| Crystal | Case | Theory | Remark | Result |
|---|---|---|---|---|
| TiN(100) (clean surface) | reaction LaCp3 → C15H14La* + H* (by C-H scission, on the surface's metal atoms; LaCp3 = tris(cyclopentadienyl)lanthanum) at a full inhibitor layer of aniline (bound by aniline → C6H6N* + ½ H2; 4.5 per nm²), less one molecule per cell,, 1.78 nm² cell | optB88-vdW//r2SCAN+rVV10 | not checked against measurements; other bonds change too | final-state energy with products adsorbed, relative to reactants at infinite separation -0.19 eV |
| amorphous SiO2 with 4.1 OH per nm² | reaction [C2H3O2]* + Mo(MeCp)(CO)2(NO) → [C2H3O2]Mo(MeCp)(CO)(NO)* + CO (Mo(MeCp)(CO)2(NO) = dicarbonyl(methylcyclopentadienyl)(nitrosyl)molybdenum) at a full inhibitor layer of acetic acid (bound by AcOH + OH* → C2H3O2* + H2O; 3.4 per nm²), less one molecule per cell,, 1.45 nm² cell, gas at 10 Pa | transition-state theory on r2SCAN+rVV10 | not checked against measurements; from a constrained structure, not a true saddle; one patch of a glass that a learned potential made; the slab has a lower form; with estimated vibrations | Arrhenius activation energy for reaction from the adsorbed state (250 °C) 1.62 eV; log10 of the frequency factor for reaction of the adsorbed molecule in s⁻¹ at 250 °C 12.5; log10 k$_{fwd}$ (k$_{fwd}$ in s⁻¹, adsorbed reactant) at 250 °C -3.1; decadic logarithm of the reverse reaction rate constant, k in s⁻¹, at 250 °C 12.7; log10 of the reactive sticking probability at 250 °C -14.6 |